Simulation summary

| compound | case | functional | remark | result |
|---|---|---|---|---|
| an O vacancy in amorphous Ga-Zn oxide (Ga:Zn = 1:5) | mean over 6 sites with 1 Ga + 2 Zn around the O site, Fermi level at the conduction band minimum, against ½O2 | hybrid DFT (HSE06) | a learned potential made the glass; not checked against measurements | E_form, charge state 0 3.38 eV |
| decomposition of the WI adsorbate to W and I adatoms on silicon-terminated tetragonal WSi2(112) | - | rev-vdW-DF2 | this method missed its lab check | E_a from the adsorbed reactant 1.55 eV |
| wurtzite GaN with Gd on 8.33% of the cation sites | stress-free, one quasi-random Ga44Gd4N48 cell, single domain | hybrid DFT (HSE06) | not checked against measurements | stiffness coefficient C11 322 GPa; stiffness coefficient C12 132 GPa; stiffness coefficient C13 106 GPa; stiffness coefficient C33 334 GPa; stiffness coefficient C44 89 GPa |
| bare W(110) | reaction [C2H5O]* + Hf(OtBu)4 → OtBu* + [C2H5O]Hf(OtBu)3 (Hf(OtBu)4 = tetrakis(tert-butoxo)hafnium) at a full inhibitor layer of ethanol (bound by EtOH → C2H5O* + ½ H2; 6.7 per nm²), less one molecule per cell,, 1.48 nm² cell | rev-vdW-DF2//r2SCAN+rVV10 | not checked against measurements; from a constrained structure, not a true saddle; the reference layer relaxed to a lower form | E_TS − E(separated reactants) 4.40 eV; activation energy E_a referenced to the adsorbed state 5.19 eV |